Computed values

magnesium hafnate (MgHfO3) (space group R3c), (11-20) face, outermost layer a half-occupied layer of O, subsurface O, a half-occupied layer of O and Mg2Hf2, from the bulk band edges
functional: r2SCAN
ionisation energy: 7.53 eV

BaSr2ZnO4 (space group Cmcm), (130) face, outermost layer a half-occupied layer of Zn, subsurface Ba, from the bulk band edges
functional: r2SCAN
ionisation energy: 3.82 eV

Ba2Ga2SiO7 (space group P21), (100) surface, ending in half a plane of Ba over O, from the bulk band edges
functional: HSE06
ionisation energy: 3.61 eV

K2PO3F (space group Pnma), (001) surface, ending in K over 2 O, from the bulk band edges
functional: HSE06
ionisation energy: 6.08 eV

Ba3MoO6 (space group C2/m), (11-1) face, outermost layer O, subsurface Ba, from the bulk band edges
functional: r2SCAN
ionisation energy: 3.98 eV

PbSe3 (space group P21/m), (100) face, outermost layer Se, subsurface Se and Pb, from the bulk band edges
functional: HSE06
ionisation energy: 5.08 eV

MgCdTe2 (space group Pmn21), (100) face, outermost layer MgCdTe2, subsurface MgCdTe2, from the bulk band edges
functional: HSE06
ionisation energy: 5.96 eV

orthorhombic gadolinium scandate, (121) face, outermost layer O, subsurface 2 O, O and O, from the bulk band edges
functional: r2SCAN
ionisation energy: 6.70 eV